## Na₂AuH₅ (I4mm)
CAM-B3LYP results
theoretical lowest direct bandgap: 5.652 eV

## AuLiF₆ (R3̄), on the lattice of AuAgF6
PBE0 results
theoretical lowest direct bandgap: 4.880 eV

## CaPbWO₆ (P312), on the lattice of SrPbWO6
HSE06 results
theoretical lowest direct bandgap: 2.869 eV

## HfSSe (P3m1), at 6 GPa
HSE06+D3(BJ) results
theoretical lowest direct bandgap: 1.634 eV

## ordered Cs₀.₅Rb₀.₅HI₂ (I422)
evGW0@r²SCAN results
theoretical lowest direct bandgap: 6.289 eV

## CdIn₂PbCl₆ (R3)
mBJ results
theoretical lowest direct bandgap: 3.308 eV

## PbSnSeTe (R3̄m)
AM05+U+SOC results
theoretical lowest direct bandgap: 0.168 eV

## SnSi5C6 (C222)
GFN1-xTB (tight binding) results
theoretical lowest direct bandgap: 1.991 eV